DFT results

Compound	Symmetry	Case	Method	Remark	Result
Sc8Te	#189	-	LDA	-	density of states within about 0.2 eV of the Fermi energy 1.229 states/eV per atom
MnAu4Ag (101) surface	#123	6.3 Å slab	BEEF-vdW	not the ground state	density of states within about 0.2 eV of the Fermi energy 0.374 states/eV per atom; spin polarisation near the Fermi level -20.75 %; maximum local spin moment 4.112 μB
La3Pd2CuAl3	P-62m	(10-10) surface, 12.5 Å film	BLYP	-	density of states within about 0.2 eV of the Fermi energy 0.710 states/eV per atom
IrRhZnSn	#216	-	LDA	-	density of states within about 0.2 eV of the Fermi energy 0.559 states/eV per atom; average electron speed at the Fermi level 3.971 10⁵ m/s